DFT results

* AuCoSe2 [R3m]: DFT-PBE formation energy per atom 0.0 eV per atom
* cubic BTO [Pm-3m], relaxed from Pmmm: DFT-PBEsol formation energy per atom -3.2 eV per atom [expt.: BaTiO3 (P4mm): formation enthalpy -1659.8 kJ/mol (298 K)]
* ordered MgS0.5Se0.25Te0.25 [Cmmm]: DFT-PBE formation energy per atom -1.1 eV per atom
* TiW2 [Fmmm]: DFT-PBEsol formation energy per atom 0.0 eV per atom
* scandium niobate [I-4m2]: DFT-r2SCAN formation energy per atom -3.4 eV per atom
* ordered Zr0.25Ti0.75N [Pm-3m]: DFT-r2SCAN formation energy per atom -1.9 eV per atom
* ordered KTa0.5Nb0.5O3 [Fm-3m]: WC formation energy per atom -2.7 eV per atom
* CaZnNI [R3m]: DFT (LDA) (remark: doubtful: it includes the strain energy of another functional's geometry) formation energy per atom -0.9 eV per atom
* ordered ZnS0.5Se0.5 [P3m1], ordered P3m1 structure with 25% unlike-atom pairs: DFT-PBEsol formation energy per atom -0.7 eV per atom
* PbSnPBi [R3m]: DFT (LDA) formation energy per atom 0.3 eV per atom
* Zr2W3N5 [I4/mmm]: DFT-PBE (remark: doubtful: it includes the strain energy of another functional's geometry) formation energy per atom -0.5 eV per atom
* ZrSiC2 [Cm]: PET-MAD-S 1.6 (machine-learned potential) formation energy per atom -0.3 eV per atom
* Sc3PbC [Pm-3m]: PET-MAD-S 1.6 (machine-learned potential) formation energy per atom -0.8 eV per atom
* ordered In0.5Ga0.5As [P4/mmm]: PW91 formation energy per atom 0.1 eV per atom
* 1T-titanium diselenide: DFT-r2SCAN (remark: doubtful: it includes the strain energy of another functional's geometry) formation energy per atom -1.3 eV per atom
* Ge9Sn [Imm2]: DFT-PBEsol formation energy per atom 0.0 eV per atom